Simulation summary

Q: What does r²SCAN+rVV10 give for HNMe2 adsorbed on fluorinated wurtzite ZnO(0001), with 5.6 bridging F per nm² (molecular adsorption, coverage 0.92 nm⁻²) (remark: the slab has an unscreened polarization field; a bond of the surface opens)?
A: The shortest bond from adsorbate N to surface Zn is 2.04 Å, the N-H(ads)···F hydrogen bond length (shortest, H···F) is 1.72 Å, the largest change in N–H bond distance upon adsorption is 0.024 Å and the largest change in C–N bond distance upon adsorption is 0.021 Å.